crystal & system & method & remark & result \\
\hline
a-Si$_{3}$N$_{4}$ slab terminated by NH$_{2}$ (4.3 nm⁻²) and NH (4.3 nm⁻²) & MoO2Cl2 adsorbed on a full inhibitor layer of acetylacetone (enol) (bound by Hacac + NH2* → C5H7O2* + NH3; 3.4 per nm²), surface cell area 1.16 nm², p = 10 Pa & transition-state theory on HSE06-D3(BJ)//r2SCAN+rVV10 & not checked against measurements; one patch of a glass that a learned potential made; the slab has a lower form; with estimated vibrations & lg θ$_{eq}$ for molecular adsorption at 400 °C, with no reactions considered -6.7 \\
c-indium oxide & S substituting for O (S$_\text{O}$), charge +3, spin 1/2, about C1 symmetry, nucleus: In with 5 O at 2.07 to 2.25 Å and 1 S at 2.63 Å, 2.63 Å from the atom with the most spin & DD-PBE0 on HSE06 geometries & this charge is never the stable one; the isotropic part lacks core polarization & ¹¹⁵In isotropic hyperfine constant -91.4 MHz; ¹¹⁵In dipolar hyperfine coupling T (A∥ = A$_{iso}$ + 2T) 2.90 MHz \\